Computed values

Formula	Case	Functional	Remark	⟨d⟩ of the stretching bonds [Å]
α-cristobalite SiO2(101) with 4.9 single silanols per nm²	band of the antisymmetric Mo-Cl stretch of Cl bonded to Mo (one mode per cell) at the reacting site after the step O-MoCl4* + N2H4 → O-MoCl3(NHNH2)* + HCl (earlier: MoCl5 binds at O-H and loses Cl as HCl), 1.6 nm² cell	DFT-PBEsol	the product may have lower forms	2.246